Simulation summary

Within DFT-r2SCAN, a Zn atom (bonded to 4 O; 3.94 Å from the defect) at an O vacancy holding one H (charge +1; as H on metal; the missing O was bonded to 2 In and 1 Ga; nearest metals Ga at 1.9 Å, In at 2.3 Å, In at 2.3 Å, Zn at 3.0 Å and In at 3.7 Å) in amorphous In-Ga-Zn oxide (In:Ga:Zn = 1:2:1) (remark: not checked against measurements; a learned potential made the glass; without the cell's charged background, about 0.2 eV higher per unit of positive charge; with the core hole its sign may differ) is found to have a Zn 1s binding energy shift in the initial-state approximation, relative to the Zn mean in the pristine film of 0.20 eV and a Zn 1s BE shift (initial state only, same atom, defective minus pristine) of -0.04 eV. B on Si's site next to Ti on Si's site in beta-Si3N4 (space group P63/m) (charge 0, spin 1/2, about Cs symmetry, nucleus: B with 4 N at 1.57 to 1.63 Å, part of the defect, 1.63 Å from the atom with the most spin) was studied in PBEsol on HSE06 geometries, where its isotropic ¹¹B hyperfine coupling constant equals -10.7 MHz, its ¹¹B anisotropic hyperfine constant b (A∥ = a + 2b) equals 1.29 MHz, its e²qQ/h for ¹¹B equals -0.43 MHz and its net spin within the atom's Voronoi cell equals -0.005 electrons. Within RPBE ΔSCF on r²SCAN+rVV10 geometries, a Cl atom (bonded to P; one of 3 alike) of intact adsorbed PCl3 on bare TiSi$_{2}$ (001) substrate (C54 phase) (surface concentration Γ = 0.64 nm⁻²) (remark: its lab check passed, but had no case like this; the thin slab distorts; the surface is metastable, as it has a lower form; at best metastable, as a reacted form is lower) is found to have a Cl 2p3/2 BE (vs. E$_{F}$, one-point calibration to experiment) of 199.22 eV. A missing O atom in rutile GeO$_{2}$ (space group P4$_{2}$/mnm, #136) (overall spin moment 1 μB when the defect charge is +1, 0 μB when it is 0) was studied in DD-r²SCAN (remark: one charge is never the lowest (negative U); such values missed their lab check), where its reorganization energy in charge state +1, from the optimized geometry of charge state 0 equals 1.49 eV, its S (q = +1, from the q = 0 geometry) equals 36, its accepting-mode phonon energy ħΩ for charge state +1, along the +1/0 configuration coordinate equals 36 meV, its reorganization energy in charge state 0, from the optimized geometry of charge state +1 equals 1.27 eV, its S (q = 0, from the q = +1 geometry) equals 29 and its accepting-mode phonon energy ħΩ for charge state 0, along the +1/0 configuration coordinate equals 37 meV. Within LAK on r²SCAN geometries, an O atom (bonded to 2 Ga and 1 Zn; 2.89 Å from the defect) at interstitial H (charge -1; as a hydroxyl; nearest metals Ga at 2.4 Å, Zn at 2.5 Å, Zn at 2.5 Å, Zn at 2.7 Å and Zn at 2.7 Å) in amorphous Ga-Zn oxide (Ga:Zn = 1:2) (remark: such values missed their lab check; a learned potential made the glass; metals trap two of the electrons, and in HSE06 such forms are almost never as stable as charge +1; includes a lasting rearrangement of the glass) is found to have an electric quadrupole coupling constant C_Q of the O-17 nucleus of 2.43 MHz. An O atom (bonded to 2 In, 1 Ga and 1 Zn at 1.87 to 2.45 Å) in amorphous mixed oxide of indium, gallium and zinc in the atomic proportions 3:1:1 (undefected host, quenched structure no. 8) was studied in HSE06 on r²SCAN geometries (remark: such values missed their lab check; a learned potential made the glass), where its electric quadrupole coupling constant C_Q of the O-17 nucleus equals -4.33 MHz. Within r²SCAN with half a core hole, an O atom (neighbours Zn at 1.96 Å (which has 4 O), Zn at 2.00 Å (4 O), Zn at 2.12 Å (4 O), In at 2.24 Å (6 O)) in a-InZnO (In:Zn = 1:5) (undefected host, quenched structure no. 6, broadening width 1 eV, energies corrected to reproduce the experimental peak in ZnO) (remark: such values missed their lab check; a learned potential made the glass) is found to have an O K-edge absorption onset at a cross section of 0.25 Mb of 531.21 eV, an intensity-weighted mean energy of the O K-edge absorption (528–548 eV) of 538.61 eV, a position of the 1st of 2 absorption peaks at the O K edge of 533.6 eV and an E$_{peak}$ (O K-edge XAS, 2nd of 2 peaks) of 538.8 eV. An N atom (in C6H18N3Sn; bonded to 2 C and Sn; accepting an H bond from O) of the adsorbed product of the step O-H* + Sn(NMe2)4 → O-Sn(NMe2)3* + HNMe2 on hydroxylated m-HfO$_{2}$($\bar{1}$11) with 2.3 terminal OH, 2.3 bridging OH and 2.3 H$_{2}$O per nm² (surface concentration Γ = 0.76 nm⁻²) was studied in r²SCAN on r²SCAN+rVV10 geometries (remark: the product may have lower forms), where its net Bader charge of the nitrogen atom in the ground state equals -1.28 e, its Bader atomic charge q(N) in the core-hole final state, hole charge counted equals -1.20 e and its core-hole-induced increase in the adsorbate's Bader electron count (overestimates CT) equals 0.22. Bi-substituted AlN (P63mc, N-site dopant fraction 2.78%, dopant concentration 1.3×10²¹ cm⁻³) (periodic dopants in the neutral charge state, lattice vectors of the r2SCAN-relaxed undoped host, spin-orbit effects omitted) was studied in HSE06 on r²SCAN geometries (remark: this method missed its lab check; other states lie between the host-like edges), where its theoretical doping-induced change in the separation of the host-like conduction and valence band edges equals 0.044 eV. The band of the O-H stretch of OH bonded to two Zn (one mode per cell) at the reacting site before the step O-H* + HfCl4 → O-HfCl3* + HCl on amorphous InGaZnO$_{4}$ with 6.9 OH/nm² (lateral cell size 1.2 nm²) was studied in DFT-PBEsol (remark: not checked against measurements; one small patch, and a learned potential made the glass; rough, from few k-points), where its sum of the two in-plane components of the infrared intensity per cell equals 89 km/mol. A Ga atom (bonded to 5 O; to 4 O without the defect; 2.47 Å from the defect) at an O vacancy (charge +2; the missing O was bonded to 2 Ga and 1 Zn; nearest metals Ga at 2.1 Å, Ga at 2.5 Å, Zn at 2.6 Å, Ga at 2.9 Å and Ga at 3.3 Å) in a-GaZnO (Ga:Zn = 5:1) was studied in DFT-r2SCAN (remark: not checked against measurements; a learned potential made the glass; includes a lasting rearrangement of the glass; without the cell's charged background, about 0.2 eV higher per unit of positive charge; with the core hole its sign may differ), where its Ga 1s binding energy shift in the initial-state approximation, relative to the Ga mean in the pristine film equals 0.64 eV and its Ga 1s BE shift (initial state only, same atom, defective minus pristine) equals 0.49 eV. Within DFT-PBEsol, the band of the O-H stretch of hydrogen-bonded OH bonded to Al and Hf (one mode per cell) at the reacting site after the step O-H* + Hf(NMe2)4 → O-Hf(NMe2)3* + HNMe2 on OH/H-terminated AlN(10$\bar{1}$0) (one OH on each surface Al, one H on each surface N) (lateral cell size 0.9 nm²) (remark: the product may have lower forms) is found to have a bond length averaged over the stretching bonds of 0.992 Å.